{"compound": "CdZnO2", "space_group": "P3m1", "system": "neutral antisite cadmium on the zinc sublattice (site 3 of 3), 36-atom cell, μi = μi(pure element)", "method": "SevenNet-l3i5 (machine-learned potential)", "formation energy E_f [eV]": 0.69}
{"compound": "Sn2S3Se", "system": "neutral antisite selenium on the sulfur sublattice (site 1 of 3) in a sheet, 36-atom cell, μi = μi(pure element)", "method": "DFT-PBE", "remark": "doubtful: it includes the strain energy of another functional's geometry", "formation energy E_f [eV]": 0.08}
{"compound": "Bi4Te2Se", "space_group": "R-3m", "system": "neutral antisite bismuth on the tellurium sublattice, 28-atom cell, μi = μi(pure element)", "method": "PBE+D4", "remark": "doubtful: it includes the strain energy of another functional's geometry", "formation energy E_f [eV]": 0.63}
{"compound": "Ni2B", "space_group": "I4/mcm", "system": "neutral nickel vacancy, 24-atom cell, B-rich growth conditions", "method": "DFT-PBEsol", "formation energy E_f [eV]": 1.25}